Computed values

Q: What does HSE06-D3(BJ)//r2SCAN+rVV10 give for the reaction N-H* + Hf(NMe2)4 → N-Hf(NMe2)3* + HNMe2 (Hf(NMe2)4 = tetrakis(dimethylamido)hafnium) on aminated m-HfO2(001) with 3.8 bridging NH2/nm² and 3.8 bridging OH/nm² (lateral cell area: 1.06 nm²) (remark: r2SCAN+rVV10 missed its lab check on barriers; the slab has a lower form)?
A: The transition-state energy (relative to the separated reactants) is -1.06 eV.

Q: What does rev-vdW-DF2//r2SCAN+rVV10 give for the reaction InCp → In* + C5H5* (InCp = (cyclopentadienyl)indium) at a full inhibitor layer of aniline (bound by aniline → C6H6N* + ½ H2; 2.6 per nm²), less one molecule per cell, on pristine Mo(110) (lateral cell area: 1.54 nm²) (remark: not checked against measurements)?
A: The transition-state energy (relative to the separated reactants) is -1.21 eV, the activation barrier (from the adsorbed state) is 0.47 eV, the shift of the transition-state energy by the inhibitor (inhibited less uninhibited surface, each at its best site) is 1.09 eV and the reaction energy (from the separated reactants to the adsorbed products) is -1.77 eV.

Q: What does ωB97M-V//r2SCAN+rVV10 give for the reaction N-H* + Ru(tmm)(CO)3 → N-Ru(CO)3(tmm·H)* (Ru(tmm)(CO)3 = tricarbonyl(trimethylenemethane)ruthenium) at a full inhibitor layer of pinacolborane (bound by HBpin + H* → BC6H12O2* + H2; 1.7 per nm²) on amorphous Si3N4 with surface densities of 4.3 NH2 and 4.3 NH per nm² (lateral cell area: 1.16 nm²) (remark: not checked against measurements; its edge-sharing tetrahedra may be unusually reactive; one patch of a glass that a learned potential made; the slab has a lower form)?
A: The transition-state energy (relative to the separated reactants) is 0.83 eV, the activation barrier (from the adsorbed state) is 1.48 eV, the shift of the transition-state energy by the inhibitor (inhibited less uninhibited surface, each at its best site) is 0.28 eV and the reaction energy (from the separated reactants to the adsorbed products) is 0.13 eV.

Q: What does rev-vdW-DF2//r2SCAN+rVV10 give for the reaction MoO2Cl2 → MoO2Cl* + Cl* at a full inhibitor layer of (dimethylamino)trimethylsilane (bound by SiMe3(NMe2) → SiC3H9* + C2H6N*; 1.2 per nm²), less one molecule per cell, on W(110) surface covered by half a monolayer of oxygen on triply coordinated sites in a (2×1) pattern (lateral cell area: 1.70 nm²) (remark: not checked against measurements; from a constrained structure, not a true saddle)?
A: The transition-state energy (relative to the separated reactants) is -2.01 eV and the shift of the transition-state energy by the inhibitor (inhibited less uninhibited surface, each at its best site) is -0.26 eV.

Task: estimate the r2SCAN+rVV10 result for the reaction HfCl4 → HfCl3* + Cl* at a full inhibitor layer of butylsilane (bound by SiH3(nBu) → SiC4H11* + ½ H2; 6.1 per nm²) on pristine Cu(111) (lateral cell area: 1.48 nm²) (remark: not checked against measurements; a surface atom is drawn up, over an unknown barrier; from a constrained structure, not a true saddle).
Answer: transition-state energy (relative to the separated reactants) 4.68 eV, activation barrier (from the adsorbed state) 4.98 eV and shift of the transition-state energy by the inhibitor (inhibited less uninhibited surface, each at its best site) 5.79 eV

Task: estimate the RPBE//r2SCAN+rVV10 result for the reaction Ru(chd)(CO)3 → Ru(chd)(CO)2* + CO* (Ru(chd)(CO)3 = tricarbonyl(1,3-cyclohexadiene)ruthenium) on Ru(0001) surface covered by disordered RuO2 with 3.8 OH/nm² (Ru native-oxide model) (lateral cell area: 1.57 nm²) (remark: r2SCAN+rVV10 missed its lab check on barriers; its electronic state is in doubt; one patch of a glass that a learned potential made).
Answer: transition-state energy (relative to the separated reactants) 2.07 eV

Q: What does r2SCAN+rVV10 give for the reaction O-H* + MoCl5 → O-MoCl4* + HCl at a full inhibitor layer of FC6H4NH2 (bound by FC6H4NH2 + OH* → C6H5NF* + H2O; 3.6 per nm²) on amorphous Al2O3 surface with an OH density of 7.2 nm⁻² (lateral cell area: 1.11 nm²) (remark: not checked against measurements; from a constrained structure, not a true saddle; one patch of a glass that a learned potential made; the slab has a lower form)?
A: The transition-state energy (relative to the separated reactants) is 0.82 eV and the shift of the transition-state energy by the inhibitor (inhibited less uninhibited surface, each at its best site) is 2.14 eV.

Task: estimate the rev-vdW-DF2//r2SCAN+rVV10 result for the reaction [C2H5S]* + Ru(tmm)(CO)3 → [C2H5S]Ru(tmm)(CO)2* + CO (Ru(tmm)(CO)3 = tricarbonyl(trimethylenemethane)ruthenium) at a full inhibitor layer of diethyl disulfide (bound by Et2S2 → 2 C2H5S*; 2.8 per nm²), less one molecule per cell, on bare TiN(100) surface (lateral cell area: 1.78 nm²) (remark: not checked against measurements; a higher saddle may lie on the way; from a constrained structure, not a true saddle).
Answer: transition-state energy (relative to the separated reactants) 1.99 eV and activation barrier (from the adsorbed state) 2.60 eV

Q: What does r2SCAN+rVV10 give for the reaction [C6H5O3P]H* + Ru(EtCp)2 → [C6H5O3P]Ru(EtCp)* + EtCpH (Ru(EtCp)2 = bis(ethylcyclopentadienyl)ruthenium) at a full inhibitor layer of phenylphosphonic acid (bound by PhPO3H2 + OH* → PC6H6O3* + H2O; 3.4 per nm²) on amorphous SiO2 surface with an OH density of 4.1 nm⁻² (lateral cell area: 1.45 nm²) (remark: not checked against measurements; from a constrained structure, not a true saddle; one patch of a glass that a learned potential made; the slab has a lower form)?
A: The transition-state energy (relative to the separated reactants) is 1.72 eV and the activation barrier (from the adsorbed state) is 2.40 eV.

Q: What does optB88-vdW//r2SCAN+rVV10 give for the reaction [C6H5O]* + Hf(NMe2)4 → NMe2* + [C6H5O]Hf(NMe2)3* (Hf(NMe2)4 = tetrakis(dimethylamido)hafnium) at a full inhibitor layer of phenol (bound by phenol → C6H5O* + ½ H2; 2.5 per nm²) on pristine Ru(0001) (lateral cell area: 1.57 nm²) (remark: not checked against measurements; an unconfirmed saddle)?
A: The transition-state energy (relative to the separated reactants) is 0.29 eV and the activation barrier (from the adsorbed state) is 1.32 eV.

Q: What does optB88-vdW//r2SCAN+rVV10 give for the reaction MoOCl4 → MoOCl3* + Cl* (opening one of the surface's Si-Si bonds) on Si(110):H with one Si–H bond per top-layer atom (lateral cell area: 1.25 nm²) (remark: r2SCAN+rVV10 missed its lab check on barriers; a higher saddle may lie on the way; a spin crossing wasn't calculated; an approximate top, which may be no true saddle; its electronic state is in doubt)?
A: The transition-state energy (relative to the separated reactants) is 0.94 eV.

Q: What does r2SCAN+rVV10 give for the reaction [C4H9O3P]H* + Ru(EtCp)2 → [C4H9O3P]Ru(EtCp)* + EtCpH (Ru(EtCp)2 = bis(ethylcyclopentadienyl)ruthenium) at a full inhibitor layer of butylphosphonic acid (bound by BuPO3H2 + OH* → PC4H10O3* + H2O; 1.4 per nm²) on amorphous WO3 with an OH density of 4.1 nm⁻², as a model of native W oxide (lateral cell area: 1.46 nm²) (remark: not checked against measurements; an electron may have moved between the precursor and the surface; may be too low, as electrons probably enter the slab's coarsely sampled conduction band; one patch of a glass that a learned potential made)?
A: The transition-state energy (relative to the separated reactants) is 1.55 eV.

Task: estimate the optB88-vdW//r2SCAN+rVV10 result for the reaction Ru(tmm)(CO)3 → C7H5O3Ru* + H* (by C-H scission; Ru(tmm)(CO)3 = tricarbonyl(trimethylenemethane)ruthenium) at a full inhibitor layer of pyridine (bound by pyridine → C5H4N* + ½ H2; 4.2 per nm²) on pristine Pt(111) (lateral cell area: 1.67 nm²) (remark: not checked against measurements; the inhibitors move aside, over an unknown barrier).
Answer: transition-state energy (relative to the separated reactants) 1.46 eV, activation barrier (from the adsorbed state) 2.08 eV, shift of the transition-state energy by the inhibitor (inhibited less uninhibited surface, each at its best site) 3.67 eV and reaction energy (from the separated reactants to the adsorbed products) 0.89 eV

Task: estimate the optB88-vdW//r2SCAN+rVV10 result for the reaction [C6H6N]* + MoCl5 → Cl* + [C6H6N]MoCl4 at a full inhibitor layer of aniline (bound by aniline → C6H6N* + H*; 3.6 per nm²), less one molecule per cell, on pristine Si–Co–Si trilayer-terminated CoSi2(111) (lateral cell area: 1.10 nm²) (remark: not checked against measurements; from a constrained structure, not a true saddle).
Answer: transition-state energy (relative to the separated reactants) -1.83 eV and activation barrier (from the adsorbed state) 0.21 eV

Q: What does rev-vdW-DF2//r2SCAN+rVV10 give for the reaction HfCl4 → HfCl3* + Cl* at a full inhibitor layer of butanethiol (bound by BuSH + OH* → C4H9S* + H2O; 5.5 per nm²) on (0001) facet of wurtzite-type ZnO bearing 5.6 bridging hydroxyl (OH) groups per square nanometer (lateral cell area: 1.44 nm²) (remark: not checked against measurements; a higher saddle may lie on the way; an unconfirmed saddle; other bonds change too; the polar slab has an unscreened field)?
A: The transition-state energy (relative to the separated reactants) is 2.28 eV and the activation barrier (from the adsorbed state) is 2.57 eV.

Task: estimate the optB88-vdW//r2SCAN+rVV10 result for the reaction Ru(PhEt)(Et-chd) → Ru(PhEt)* + Et-chd (Ru(PhEt)(Et-chd) = (1-ethyl-1,4-cyclohexadiene)(ethylbenzene)ruthenium) on amorphous InGaZnO4 surface with an OH density of 6.9 nm⁻² (lateral cell area: 1.16 nm²) (remark: r2SCAN+rVV10 missed its lab check on barriers; a lower path may exist; one patch of a glass that a learned potential made; the saddle may be that of another motion; the slab has a lower form).
Answer: transition-state energy (relative to the separated reactants) 0.14 eV

Task: estimate the optB88-vdW//r2SCAN+rVV10 result for the reaction MoO2Cl2 → MoO2Cl* + Cl* at a full inhibitor layer of aniline (bound by aniline → C6H6N* + ½ H2; 4.3 per nm²) on bare NiAl(110) surface (lateral cell area: 0.92 nm²) (remark: not checked against measurements; from a constrained structure, not a true saddle; the inhibitors move aside, over an unknown barrier; the top may be a constrained point on the way into the layer).
Answer: transition-state energy (relative to the separated reactants) 1.15 eV and shift of the transition-state energy by the inhibitor (inhibited less uninhibited surface, each at its best site) 3.45 eV

Q: What does rev-vdW-DF2//r2SCAN+rVV10 give for the reaction [C4H7O]* + Hf(NMe2)4 → NMe2* + [C4H7O]Hf(NMe2)3* (Hf(NMe2)4 = tetrakis(dimethylamido)hafnium) at a full inhibitor layer of butanal (bound by butanal → C4H7O* + ½ H2; 6.1 per nm²), less one molecule per cell, on pristine Co(0001) (lateral cell area: 1.47 nm²) (remark: not checked against measurements; from a constrained structure, not a true saddle; the reference layer relaxed to a lower form)?
A: The transition-state energy (relative to the separated reactants) is 3.44 eV and the activation barrier (from the adsorbed state) is 3.99 eV.

Q: What does r2SCAN+rVV10 give for the reaction HfCl4 → HfCl3* + Cl* at a full inhibitor layer of (dimethylamino)trimethylsilane (bound by SiMe3(NMe2) → SiC5H14N* + ½ H2; 2.0 per nm²) on pristine Rh(111) (lateral cell area: 0.99 nm²) (remark: not checked against measurements; from a constrained structure, not a true saddle; r2SCAN+rVV10's magnetism here may be an artefact; the inhibitors move aside, over an unknown barrier; the top may be a constrained point on the way into the layer)?
A: The transition-state energy (relative to the separated reactants) is -0.19 eV and the shift of the transition-state energy by the inhibitor (inhibited less uninhibited surface, each at its best site) is 2.28 eV.

Q: What does r2SCAN+rVV10 give for the reaction O-H* + Hf(NMe2)4 → O-Hf(NMe2)3* + HNMe2 (Hf(NMe2)4 = tetrakis(dimethylamido)hafnium) at a full inhibitor layer of ethanol (bound by EtOH + OH* → C2H5O* + H2O; 5.7 per nm²), less one molecule per cell, on wurtzite-type CoO(0001) surface with a bridging OH coverage of 5.7 nm⁻² (model of the native oxide of Co) (lateral cell area: 1.40 nm²) (remark: not checked against measurements)?
A: The transition-state energy (relative to the separated reactants) is 0.82 eV, the activation barrier (from the adsorbed state) is 1.49 eV, the reaction energy (from the separated reactants to the adsorbed products) is -0.12 eV and the reaction energy (from the separated reactants to the separated products) is -0.08 eV.